Simulation summary

Formula & System & Theory & Remark & Energy of the final state relative to the neutral passivated site alone and H2O in the gas [eV] \\
\hline
a Si dangling bond (backed by three Si) near the interface of Al2O3 on Si(001) & 0.5 Å into the Si from interface 2, the lower (001) face of Si against Al2O3, total charge 0, reaction: among the atoms of Si-Cl + H2O, a step that breaks Si-Cl, Al-O and O-H and forms Si-O, Al-Cl and O-H & HSE06 & one path at one site in one model; the products have a lower arrangement; not checked against measurements & -0.16 \\
Si dangling bond back-bonded to two Si and one O near the HfO$_2$/Si(001) interface & 0.6 Å into the Si from interface 2, the lower (001) face of Si against HfO2, total charge 0, reaction: among the atoms of Si-F + H2O, a step that breaks Si-F, Hf-O, O-Hf, Hf-O and O-H and forms Si-O, O-Hf, O-H, Hf-F and Hf-O & r2SCAN & one path at one site in one model; an end point may not be fully relaxed; the products have a lower arrangement; not checked against measurements & 0.34 \\